| Crystal | Symmetry | Functional | a-axis lattice constant [Å] | Lattice constant c [Å] | Density [g/cm³] | ⟨d_NN⟩ [Å] |
|---|---|---|---|---|---|---|
| Br6 Ca1 Na2 Sn1 | R3, no. 146 | DFT-r2SCAN | 7.417 | 20.06 | 3.566 | 2.912 |